Simulation summary

Mo2Se5TeV [Cm, No. 8], 2D form, 1 layer
functional: r2SCAN
largest spin moment on one atom: 0.933 μB

AgCu2Pd3 [P4/mmm, No. 123], neutral Ag on the Cu site (Ag_Cu), 24-atom cell, from the pure elements
functional: r2SCAN
defect formation energy: 0.52 eV

Au2BrI [P42cm]
functional: rVV10
volume: 30.5 Å³ per atom

CdHgZn2Se4 [Pm]
functional: HSE06
mean electron mass: 0.10 electron masses

Au6Ag5In [Immm]
functional: r2SCAN
volume: 17.7 Å³ per atom

Bi2S3Sb2Te3, neutral Bi on the Te site (Bi_Te) (next to 2 Bi and 1 Sb) in a sheet, 20-atom cell
functional: HISS
remark: doubtful
net spin moment of the cell: 0.500 μB
largest spin moment on one atom: 0.056 μB

BiGaPd2Ti2 [I-42d, No. 122], (110)-oriented surface, 8.6 Å film
functional: r2SCAN
mean distance to the nearest neighbour: 2.533 Å
distance between the film's outermost nuclei: 7.290 Å
shortest distance between two atoms: 2.450 Å

Ge2MoPt2Si [Pmc2_1, No. 26], (010)-oriented surface, 9.3 Å film
functional: r2SCAN
calculated band gap: 0.00 eV

GeSb3Si2Te9 [Cm, No. 8]
functional: rev-vdW-DF2
mean distance from Ge to its 6 nearest neighbours: 2.972 Å
mean distance from Si to its 6 nearest neighbours: 2.856 Å

Zr3CuAl3Ge2 [P-62m], Si substituting for Ge, 1 in 6
functional: PBEsol
density of states within about 0.4 eV of the Fermi level: 0.377 states/eV per atom

Bi2PdY6 [P-62m, No. 189]
functional: SOGGA
remark: doubtful: it includes the strain energy of another functional's geometry
energy of formation: -0.64 eV per atom

Al7GaN4P4 [Cm, No. 8], neutral N vacancy defect (v_N) (site 1 of 4), 48-atom cell
functional: r2SCAN
mean outward shift of the defect site's first shell of neighbours: 0.028 Å
largest shift of a host atom: 0.452 Å